With MS2, we obtain for Nb₄Al₂CN (P3̄m1) a N(E) within ~0.4 eV of EF of 0.349 states/eV per atom.

With PBEsol, we obtain for the neutral Ga vacancy in Sr₂AgGa (P4/mmm) (supercell size: 32 atoms) a N(E) within ~0.4 eV of EF of 0.687 states/eV per atom.

Calculations on Pd₂AuIn (P4/mmm) with HSE06 yield a N(E) within ~0.4 eV of EF of 0.171 states/eV per atom.

With r2SCAN+SOC, we obtain for a neutral Cu antisite on the Zr site in ZrNi₄Cu (F4̄3m) (supercell size: 24 atoms) a N(E) within ~0.4 eV of EF of 0.884 states/eV per atom.

Calculations on the neutral Ag vacancy in ordered Ba₀.₅Sr₀.₅AgZn (P3̄m1) (supercell size: 24 atoms) with optB88-vdW yield a N(E) within ~0.4 eV of EF of 0.676 states/eV per atom.

With SCAN+rVV10, we obtain for In substituting for V (site 2 of 2) in TaV2SnS8 (P2/m) (1 in 4) a N(E) within ~0.4 eV of EF of 0.294 states/eV per atom, a spin polarization near EF of 74.03 %, a total magnetization of the cell of 3.991 μ_B and a largest single-site spin moment (m_max) of 1.677 μ_B.

Calculations on W substituting for Ta (14-fold site) in Ta3Cu2 (I4/mmm) (6.67% W) with LDA yield a N(E) within ~0.4 eV of EF of 0.548 states/eV per atom.

With r2SCAN+SOC, we obtain for Mg2Hf2Ti (I4/mmm) a N(E) within ~0.4 eV of EF of 0.719 states/eV per atom.